r2SCAN gives a neutral Pd monovacancy in SrPdF₆ (strontium palladium fluoride) in R3̄ (32-atom host supercell, chemical potentials taken from the elemental phases) (remark: doubtful) a formation energy of 10.4 eV. r2SCAN predicts that the (10-11) surface of Ag2CuAl2 in R-3m (7.4 Å film) has a mean distance to the nearest neighbour of 2.525 Å, a distance between the film's outermost nuclei of 6.425 Å and a shortest distance between two atoms of 2.447 Å.